Computed values

## ZnSiN2 (R-3m), +0.8% biaxial strain in the (0001) plane
DFT (PBEsol) results
a: 2.841 Å
c-axis lattice parameter: 14.83 Å
mass density: 5.837 g/cm^3
mean nearest-neighbor separation: 1.993 Å
distance from silicon to the closest atom in its first coordination shell: 1.925 Å
distance from silicon to the furthest atom in its first coordination sphere: 1.925 Å

## ordered In0.5Al0.5N (#166)
DFT (PBEsol) results
polycrystalline shear modulus in the Voigt-Reuss-Hill approximation: 136.1 GPa
E_Hill: 337.0 GPa
elastic stiffness c11: 412.5 GPa
elastic stiffness c12: 131.1 GPa
elastic stiffness c13: 93.11 GPa